PBEsol ΔSCF on r²SCAN+rVV10 geometries gives a Ni atom (in C3NiO3; bonded to 3 C, and to Si and 2 Ni of the surface) of reacted Ni(CO)4 (split into C3NiO3 (on Ni and Si) and CO (on Ni)) on bare Pnma-NiSi(010) (shortest cell edge along b) (θ = 0.89 nm⁻²) (remark: not checked against measurements; the thin slab distorts; the surface is metastable, as it has a lower form; other products may be lower; less sure for a transition metal in a compound) a Ni 2p3/2 binding energy shift relative to Ni bonded to 4 C in gas-phase Ni(CO)<sub>4</sub>, with the work function of the adsorbate-free surface added of -2.90 eV.